- hexagonal La2O3 (space group P-3m1), F on O's site next to N on O's site, charge -1, spin 1/2, on the O site with 6 La at a mean 2.73 Å and the O site with 4 La at a mean 2.39 Å, about Cs symmetry, nucleus: La with 1 N at 2.33 Å, 5 O at 2.35 to 2.89 Å and 1 F at 2.82 Å, 3.73 Å from the atom with the most spin, mean of 2 alike: DD-PBE0 on HSE06 geometries (remark: hardly checked against measurements for such a metal; this charge is never the stable one; the defect's images may have set the spin's place; the orbital term is left out, and may be large; the isotropic part lacks core polarization) isotropic part of the ¹³⁹La hyperfine tensor -13.2 MHz, axial component T of the ¹³⁹La A-tensor (A∥ = a_iso + 2T) 2.00 MHz